{"formula": "InAl5N5As", "sg": "P3m1", "xc": "r²SCAN", "energy of formation [eV/atom]": -1.0}
{"formula": "Mn2NiCd", "sg": "P4/mmm", "xc": "LDA", "energy of formation [eV/atom]": 0.4}
{"formula": "Hg2PbSe2Te", "sg": "Immm", "xc": "WC", "energy of formation [eV/atom]": -0.3}
{"formula": "BaSrZr2O6", "sg": "Cmmm", "xc": "GGA-PBEsol", "energy of formation [eV/atom]": -3.4}
{"formula": "KBiZr2O6", "sg": "P4/mmm", "xc": "MACE-MPA-0 (machine-learned potential)", "energy of formation [eV/atom]": -2.6}
{"formula": "B3AlP2Sb2", "sg": "Amm2", "xc": "PET-MAD-S 1.6 (machine-learned potential)", "energy of formation [eV/atom]": 0.1}
{"formula": "DyFe4Bi12", "sg": "Immm", "xc": "GGA-PBE", "energy of formation [eV/atom]": 0.1}
{"formula": "Li6NBr3", "sg": "Fm-3m", "xc": "MS2", "remark": "doubtful: it includes the strain energy of another functional's geometry", "energy of formation [eV/atom]": -1.1}
{"formula": "WReS2Se2", "sg": "Pm", "xc": "r2SCAN+D3(BJ)", "energy of formation [eV/atom]": -0.5}
{"formula": "Pd3Bi2CuSn2", "sg": "Pmm2", "xc": "MACE-MPA-0 (machine-learned potential)", "energy of formation [eV/atom]": -0.2}
{"formula": "W2SnMoSe4Te4", "sg": "Cm", "xc": "LDA", "remark": "doubtful: it includes the strain energy of another functional's geometry", "energy of formation [eV/atom]": -0.2}
{"formula": "Ba2LaAg3O7", "sg": "Pmmm", "xc": "MACE-MPA-0 (machine-learned potential)", "energy of formation [eV/atom]": -1.7}